r²SCAN+D4 gives CuBiLiSbS4 (No. 31) a formation energy per atom of -0.58 eV atom⁻¹. DFT (r2SCAN) gives hexagonal Nb5Ge3 a theoretical density of 8.37 g/cm³, a formation energy ΔEcp relative to the most competing phases of 78 meV/atom, an energy of cohesion of 5.95 eV atom⁻¹ and a DOS at EF of 0.54 per eV per atom. Experimentally, Nb5Ge3 (W5Si3 type, I4/mcm) has a density of 8.55 g/cm³ (X-ray density). DFT (r2SCAN) predicts that Ta4Ag2O11 (No. 15) has a total magnetic moment per atom of 0.00 μB per atom. r²SCAN+U gives Co2BeO4 (No. 62) a theoretical density of 5.58 g/cm³ and a formation energy ΔEcp relative to the most competing phases of 8 meV/atom. hybrid DFT (HSE06) predicts that Al2BeMgSi2N6 (No. 4) has a theoretical energy band gap of 6.22 eV. DFT (r2SCAN) gives AlN (Pbca) a shear modulus of elasticity of 112 GPa and a Young's modulus E of 283 GPa. Experimentally, AlN (P63mc) has a shear modulus of 127 GPa (ceramic) and a Young's modulus of 300 GPa (technical ceramic, density 3.0 g/cm3). hybrid DFT (HSE06) predicts that Pd2Er2O7 (No. 227) (remark: 4f levels left out) has a theoretical min. direct gap of 3.00 eV and a theoretical band gap including spin-orbit coupling of 2.72 eV. band alignment in G0W0 (on r²SCAN's bands) gives the (11-1) surface of Bi2Sc3SbO12 (P-1) (remark: about 0.7 eV less on a face of like energy) an E_vac − E_VBM at the G0W0 level of 8.89 eV and a G0W0 electron affinity of the most stable surface of 6.05 eV. DFT (r2SCAN) gives Pd5Fe3 (No. 65) a formation energy per atom of -0.13 eV atom⁻¹. DFT (r2SCAN) predicts that a neutral N-site vacancy in Ga26ZnN27 (No. 216) (N-rich limit) has a defect formation enthalpy ΔHf of 1.02 eV. r²SCAN+rVV10 gives ordered Ga0.5Al1.5Te3 (No. 6) a shear modulus of elasticity of 9 GPa and a Young's modulus E of 23 GPa. DFT (r2SCAN) gives SnNbTa (No. 129) a theoretical density of 11.17 g/cm³, a formation energy ΔEcp relative to the most competing phases of 110 meV/atom, an energy of cohesion of 5.92 eV atom⁻¹ and a DOS at EF of 0.53 per eV per atom. DFT (r2SCAN) predicts that cesium chromate (Cs2CrO4) (No. 36) has a total magnetic moment per atom of 0.00 μB per atom. hybrid DFT (HSE06) predicts that Ga2Al7As9 (P3m1) has a theoretical min. direct gap of 2.12 eV and a theoretical band gap including spin-orbit coupling of 1.77 eV. DFT (r2SCAN) predicts that a (0 1 1)-oriented surface of Ta2FeCu3Cs6Se4S8 (No. 70) has a surface energy of 0.16 J/m2. harmonic phonons (r²SCAN+U, with PBEsol+U's Born charges) predicts that K2VP2O8 (No. 147) has a lowest q = 0 optical phonon wavenumber at the r2SCAN+U level (negative for an unstable mode) of 104 cm-1, a highest Γ-point phonon frequency without LO-TO splitting (r2SCAN+U) of 1158 cm-1, a min ωph(q) over cell-doubling q (r2SCAN+U, < 0 if imaginary) of -28 cm-1, an imaginary soft-mode frequency from r2SCAN with a Hubbard U correction (most negative value, 0 if none) of -28 cm-1 and an upper limit of the r²SCAN+U phonon spectrum of 1165 cm-1.